First-principles data

r²SCAN run on Hg4CdSeTe4(0 1 0) slab (Imm2), 9.1 Å film finished: average nearest-neighbor distance ⟨d_NN⟩ = 2.733 Å, distance between the top and bottom atomic planes of the slab = 7.710 Å, minimum nearest-neighbour distance = 2.600 Å
r²SCAN run on InZr3(10-10) slab (P63/mmc), 10.8 Å film finished: average nearest-neighbor distance ⟨d_NN⟩ = 3.032 Å, distance between the top and bottom atomic planes of the slab = 8.834 Å, minimum nearest-neighbour distance = 2.969 Å